Task: estimate the r2SCAN on r2SCAN+rVV10 geometries result for a surface Zn atom (bonded to 3 O, and to Cl of the adsorbate; 1.6 Å below the adsorbate-free surface's top heavy atom) beside intact adsorbed ZnCl2 on clean amorphous InGaZnO4 surface (coverage 0.86 per nm²) (remark: one small patch, and a learned potential made the glass).
Answer: Bader charge of Zn (ground state) 1.25 e and Bader charge of Zn (with the core hole, counting its charge) 1.83 e

Q: What does ωB97M-V//PBE0-D3(BJ) give for the gas-phase reaction [ZnH(OEt)]2 → 2 ZnH(OEt) (remark: not checked against measurements)?
A: The dissociation enthalpy at 298 K is 165.5 kJ/mol, the Gibbs energy of reaction at 298 K and 1 bar is 111 kJ/mol, the Gibbs energy of reaction at 500 K and 1 bar is 72 kJ/mol and the Gibbs energy of reaction at 700 K and 1 bar is 35 kJ/mol.

Q: What does PBEsol give for V on Al's site in CuAl2 (I4/mcm) (remark: not checked against measurements; it's magnetic in only some functionals)?
A: The formation energy relative to that of V's most stable site (extreme Cu-rich limit, where a native defect costs no energy) is 0.00 eV, the formation energy relative to that of V's most stable site (extreme Al-rich limit, where a native defect costs no energy) is 0.42 eV and the formation energy relative to that of V's most stable site (chemical potentials midway between their two extremes) is 0.00 eV.

Task: estimate the r2SCAN+rVV10//rev-vdW-DF2 result for HF adsorbed on Al-terminated RuAl(100) (remark: the same calculation in rev-vdW-DF2 missed its lab check; some starts fell apart, so it may be short-lived).
Answer: adsorption energy (negative if bound) -0.34 eV

Task: estimate the rev-vdW-DF2 with spin-orbit coupling result for single-layer SnS2 stacked on polar single-layer CuInP2Se6 (√3×√3 on 1×1 cells, rotated by 30°, the polar layer strained to fit, the polar layer's dipole away from SnS2, which lies on its side without the Cu) (remark: not checked against measurements).
Answer: valence band offset (SnS2's edge minus the polar layer's) -1.017 eV, valence band edge of SnS2 relative to the vacuum below the polar layer -6.427 eV, conduction band offset (SnS2's edge minus the polar layer's) -0.271 eV and conduction band edge of SnS2 relative to the vacuum below the polar layer -4.879 eV

Task: estimate the r2SCAN result for the P21/c monoclinic phase of HfO2 with Ni dopants at 9.38% of cation sites and charge-neutralizing O vacancies at 4.69% of sites (stress-free, one quasi-random Hf29Ni3O61 cell) (remark: not checked against measurements).
Answer: energy relative to the polar Pca21 phase -44.6 meV per formula unit

Q: What does rev-vdW-DF2 with HSE06 band edges give for substitutional Hf on the Nb site (Hf_Nb) in B-diniobium pentoxide (with the pure elements as reservoirs) (remark: not checked against measurements)?
A: The formation energy with Fermi level in mid gap is -0.74 eV and the most stable charge with Fermi level in mid gap is -1 e.

Task: estimate the r2SCAN+rVV10 result for the reaction SiH4(g) + Cl* → H* + SiH3Cl(g) (exchange with a surface group; the two bonds swap partners) at a surface Si atom on Cl-terminated Si(111) (1.15 nm² cell).
Answer: H-Si distance at the transition state (a bond that the reaction forms) 1.75 Å, Si-Cl distance at the transition state (a bond that the reaction forms) 2.35 Å, H-Si distance at the transition state (a bond that the reaction breaks) 1.78 Å, Si-Cl distance at the transition state (a bond that the reaction breaks) 2.25 Å and lower bound on the transition state's imaginary frequency 415 cm-1

Q: What does transition-state theory on r2SCAN+rVV10 give for the reaction Ru(tmm)(CO)3 → C7H5O3Ru* + H* (by C-H scission; Ru(tmm)(CO)3 = tricarbonyl(trimethylenemethane)ruthenium) at a full inhibitor layer of (dimethylamino)trimethylsilane (bound by SiMe3(NMe2) → SiC5H14N* + ½ H2; 2.0 per nm²) on Co (0001), bare (1.47 nm² cell, gas at 10 Pa) (remark: not checked against measurements; from a constrained structure, not a true saddle; the inhibitors move aside, over an unknown barrier; the top may be a constrained point on the way into the layer; with estimated vibrations)?
A: The log10 of the net rate per site in s⁻¹, ignoring competing reactions (150 °C) is -1.7, the log10 of the net rate per site in s⁻¹, ignoring competing reactions (250 °C) is -1.7 and the log10 of the net rate per site in s⁻¹, ignoring competing reactions (350 °C) is -1.7.

Q: What does r2SCAN on r2SCAN+rVV10 geometries give for an O atom (in C4O4W; bonded to C, and to Rh of the surface) of reacted W(CO)6 (split into C4O4W (on Rh) and 2 × CO (on Rh)) on bare (111)-oriented rhodium surface (coverage 1.01 per nm²) (remark: other products may be lower)?
A: The Bader charge of O (ground state) is -1.11 e, the Bader charge of O (with the core hole, counting its charge) is -0.75 e and the adsorbate's gain of Bader electrons with the core hole (which overstates the charge transfer) is 0.87.

Task: estimate the rev-vdW-DF2 with spin-orbit coupling result for 5-layer MoS2 with AbA BcB CaC AbA BcB stacking (sites lettered from the bottom, anions in capitals) (remark: not checked against measurements).
Answer: conduction band minimum relative to the vacuum above (at 0.56 of the way from Γ to K) -4.753 eV, share of the conduction band minimum on layer 1 from the bottom 30 %, share of the conduction band minimum on layer 2 from the bottom 40 %, share of the conduction band minimum on layer 3 from the bottom 22 %, share of the conduction band minimum on layer 4 from the bottom 7 % and share of the conduction band minimum on layer 5 from the bottom 1 %

Task: estimate the harmonic transition-state theory on optB88-vdW//rev-vdW-DF2 result for the reaction Mo((CH3)3CN)2(N(CH3)2)2* → Mo((CH3)3CN)(N(CH3)2)2* + (CH3)3CN* on Mo(321) (remark: the same calculation in rev-vdW-DF2 missed its lab check on barriers; no saddle was found on the path).
Answer: log10 of the forward rate constant in s⁻¹ (200 °C) 9.4, log10 of the forward rate constant in s⁻¹ (300 °C) 10.0, log10 of the forward rate constant in s⁻¹ (400 °C) 10.4, log10 of the backward rate constant in s⁻¹ (300 °C, per site at unit coverages) -8.8 and log10 of the reaction probability per collision from the gas (300 °C) 0.0

Q: What does HSE06 ΔSCF on r2SCAN+rVV10 geometries give for a surface Ti atom (bonded to 5 O, and to O of the adsorbate; 0.8 Å below the adsorbate-free surface's top heavy atom) beside reacted MoOCl4 (split into Cl3MoO (on O and Ti) and Cl (on Ti)) on bare anatase TiO2(101) (coverage 0.86 per nm²) (remark: its lab check passed, but had no case like this; other products may be lower; less sure for a transition metal in a compound)?
A: The core-level Ti 2p3/2 binding-energy shift (relative to the substrate's own line) is -0.16 eV.

Q: What does r2SCAN+rVV10 give for a slab model of the monoclinic HfO2 (011) surface (P21/c, free-standing, 8 cation layers) (with 3 HF taken up on each face per 37 Å² cell) (remark: not checked against measurements)?
A: The mean bond length of F bound to 1 cation (at the surface) is 1.97 Å, the mean Bader charge of F bound to 1 cation (at the surface) is -0.73 e, the mean bond length of F bound to 2 cations (at the surface) is 2.12 Å, the mean Bader charge of F bound to 2 cations (at the surface) is -0.76 e, the mean bond length of O bound to 3 cations (at the surface) is 2.08 Å and the mean Bader charge of O bound to 3 cations (at the surface) is -1.30 e.

Q: What does r2SCAN+rVV10//rev-vdW-DF2 give for the surface reaction SiBr2Cl(ads) → SiBrCl(ads) + Br(ads) on C49-TiSi2(021) with Si termination (lattice parameters a < c < b) (remark: the same calculation in rev-vdW-DF2 missed its lab check)?
A: The activation barrier from the adsorbed reactant is 0.45 eV.

Task: estimate the r2SCAN+rVV10//rev-vdW-DF2 result for the reaction Ru(tmm)(CO)3* → Ru(CH2C(CH)CH2)(CO)3* + H* on Ru(10-11) (tmm: trimethylenemethane) (remark: the same calculation in rev-vdW-DF2 missed its lab check).
Answer: activation barrier from the adsorbed reactant 0.57 eV and energy of the transition state relative to the gas-phase reactant -4.40 eV

Q: What does transition-state theory on rev-vdW-DF2//r2SCAN+rVV10 give for the reaction O-H* + Ru(tmm)(CO)3 → O-Ru(CO)3(tmm·H)* (Ru(tmm)(CO)3 = tricarbonyl(trimethylenemethane)ruthenium) on amorphous SiO2 with 4.1 OH per nm² (1.45 nm² cell, gas at 10 Pa) (remark: this method missed its lab check on sticking probabilities; one patch of a glass that a learned potential made; the product can fall back, so it assumes a further step that takes 1 s; the reference surface relaxed to a lower form; the slab has a lower form)?
A: The log10 of the net rate per site in s⁻¹, ignoring competing reactions (150 °C) is -4.5, the log10 of the net rate per site in s⁻¹, ignoring competing reactions (250 °C) is -6.1, the log10 of the net rate per site in s⁻¹, ignoring competing reactions (350 °C) is -7.4 and the log10 of the net rate per site in s⁻¹, ignoring competing reactions (450 °C) is -8.4.

Task: estimate the HSE06 on r2SCAN geometries result for an O atom (bonded to 4 Zn; 3.14 Å from the defect) at an O vacancy (charge 0; the missing O was bonded to 1 In and 4 Zn; nearest metals Zn at 1.7 Å, Zn at 1.7 Å, In at 2.3 Å, Zn at 2.3 Å and Zn at 2.4 Å) in In-Zn-O in the amorphous phase (In:Zn at. ratio 1:5) (remark: such values missed their lab check; a learned potential made the glass; it may ionize in a larger cell; the sign means little, as η is near 1).
Answer: quadrupole coupling C_Q of ¹⁷O 2.47 MHz

Q: What does LC-ωPBE-D3(BJ)/SMD//B3LYP-D4 give for W-O bond breaking by OH⁻(aq) in WO3 modeled as a WO2(OH)-OWO2OH cluster (6 further explicit waters, etchant at 1 mol/L, hydrolysis) (remark: this method missed its lab check; the metal has fewer neighbors than in many solids, so may react far more easily than its film; the metal may hold too few waters; ωB97M-V's barriers on metals are below measured ones; forms with a further bridge, which can be much lower, were left out)?
A: The Gibbs energy barrier at 25 °C (largest rise from the reactants or any minimum reached first) is 17.2 kJ/mol and the log10 of the Eyring rate per bond in s⁻¹ (25 °C, 1 mol/L of etchant) is 9.8.

Q: What does r2SCAN+rVV10 give for a slab of Pca2_1 Hf0.5Zr0.5O2(001) in contact on both sides with the Si face of short-circuited MoSi2(001) electrodes (8 cation planes thick, ordered alloy, tetragonal MoSi2 strained to fit the film, abrupt single-domain model, polarization counted from cubic fluorite, planes counted from the interface that the polarization points away from) (remark: not checked against measurements)?
A: The density of states at the Fermi level in cation plane 1 is 0.059 per eV per cation, the density of states at the Fermi level in cation plane 2 is 0.0023 per eV per cation, the density of states at the Fermi level in cation plane 3 is 0.00016 per eV per cation, the density of states at the Fermi level in cation plane 4 is 1.4e-05 per eV per cation, the density of states at the Fermi level in cation plane 5 is 3.2e-05 per eV per cation and the density of states at the Fermi level in cation plane 6 is 0.00039 per eV per cation.

Q: What does rev-vdW-DF2 give for adsorbed CHCCHCHCCH on W(110) (remark: this method missed its lab check)?
A: The adsorption energy (negative if bound) is -8.61 eV and the formation energy (against CH4(g) and H2(g)) is 2.79 eV.

Task: estimate the rev-vdW-DF2 result for the reaction cyclo[CCHCHCHCHCH]* → CHCHCHCHCHC* on Ni(111).
Answer: C-C distance in the transition state (breaking bond) 1.98 Å, magnitude of the transition state's imaginary frequency (rigid slab) 383 cm-1, net Bader charge on the adsorbate in the transition state -0.70 e and zero-point correction to the forward barrier -0.07 eV

Q: What does r2SCAN with semicore states give for an In atom (bonded to 5 O at 2.06 to 2.22 Å) in amorphous mixed oxide of indium, gallium and zinc in the atomic proportions 4:1:1 (defect-free, quenched sample 3) (remark: such values missed their lab check, which had only other elements; a learned potential made the glass)?
A: The quadrupole coupling C_Q of ¹¹⁵In is -176 MHz.

Task: estimate the harmonic transition-state theory on rev-vdW-DF2 result for the elementary step MoCl4* + SiI3* → MoCl3* + SiClI3* on Si-terminated tetragonal MoSi2(112) (remark: this method missed its lab check on barriers; the surface itself rearranges; further bonds break past the saddle).
Answer: log10 of the forward rate constant in s⁻¹ (200 °C, per site at unit coverages) 8.6, log10 of the forward rate constant in s⁻¹ (300 °C, per site at unit coverages) 9.3 and log10 of the forward rate constant in s⁻¹ (400 °C, per site at unit coverages) 9.8